PET-OMat-S+D3(BJ) (machine-learned potential) run on K2TiS3 (space group No. 15), neutral V_Ti center, 24-atom cell, chemical potentials of the pure elements finished: defect formation energy = 5.6 eV
GAM run on AlZrTaO6 (space group No. 102), neutral V_O center (site 3 of 3), 36-atom cell, chemical potentials of the pure elements (remark: doubtful: it includes the strain energy of another functional's geometry) finished: defect formation energy = 6.1 eV
HSE06 hybrid DFT run on Sn3GeSi2 (space group No. 119), neutral Sn_Ge center, 30-atom cell, chemical potentials of the pure elements (remark: doubtful: it includes the strain energy of another functional's geometry) finished: defect formation energy = 0.2 eV
HSE06 hybrid DFT run on TaMoS3Se (space group No. 156), neutral V_Mo center (next to 3 S and 3 Se), 36-atom cell, chemical potentials of the pure elements (remark: doubtful: it includes the strain energy of another functional's geometry) finished: defect formation energy = 6.5 eV
r2SCAN meta-GGA run on Sn3Ge8C3 (space group No. 8), neutral V_C center (site 1 of 3), 42-atom cell, chemical potentials of the pure elements finished: defect formation energy = -0.7 eV
HSE06 hybrid DFT run on Pt5Zn6 (space group No. 71), neutral Pt_Zn center (12-fold site), in the zinc-rich limit, using a cell of 33 atoms (remark: doubtful: it includes the strain energy of another functional's geometry) finished: defect formation energy = 2.7 eV
mBEEF run on niobium nitride (space group No. 189), neutral V_Nb center (3-fold site), in the nitrogen-rich limit, using a cell of 36 atoms (remark: doubtful: it includes the strain energy of another functional's geometry) finished: defect formation energy = 2.2 eV
HSE06 hybrid DFT run on KAlS2 (space group No. 5), neutral K_i center, 32-atom cell, chemical potentials of the pure elements (remark: doubtful: it includes the strain energy of another functional's geometry) finished: defect formation energy = 0.7 eV
DFT (PBEsol) run on In3AlAsSb3 (space group No. 156), neutral In_Sb center (site 3 of 3), 32-atom cell, chemical potentials of the pure elements finished: defect formation energy = 1.3 eV
DFT (PBEsol) run on CuSn2GaO4 (space group No. 12), neutral Cu_Sn center, 32-atom cell, chemical potentials of the pure elements finished: defect formation energy = 2.1 eV
r2SCAN meta-GGA run on RuNiCuAl3 (space group No. 156), neutral V_Cu center, 36-atom cell, chemical potentials of the pure elements finished: defect formation energy = 0.4 eV
DFT (PBEsol) run on Ba2BiNbO6 (space group No. 146), neutral V_O center (3-fold site), 30-atom cell, chemical potentials of the pure elements finished: defect formation energy = 3.7 eV